[r2SCAN] alpha-quartz SiO2, nearest-neighbor N_O–Li_i pair, in the q = 0 charge state: Bader charge of one Si atom 1.9 Å from the defect center = 3.18 e, Bader charge of one Si atom 2.1 Å from the defect center = 3.19 e, Bader charge of one O atom 2.1 Å from the defect center = -1.64 e, ⟨q_Bader⟩ over 3 O atoms at 2.7 Å from the defect centre = -1.63 e, Bader charge of one O atom 2.9 Å from the defect center = -1.63 e, Bader charge of one O atom 3.1 Å from the defect center = -1.62 e